Simulation summary

Hf0.5Zr0.5O2:(Ca,W) in the polar Pca2₁ phase, on 6.25% and 6.25% of cation sites respectively, fully relaxed, single Hf14Zr14Ca2W2O64 SQS by r²SCAN+rVV10 (remark: not checked against measurements) => mean electronic dielectric constant 4.96
loss of one H atom from adsorbed MoO2(C2H5)I to the Mo(110) surface, leaving MoO2(C2H4)I* and H* by r²SCAN+rVV10//rev-vdW-DF2 (remark: the same calculation in rev-vdW-DF2 missed its lab check) => forward barrier E_a,fwd, referenced to the adsorbed reactant 0.54 eV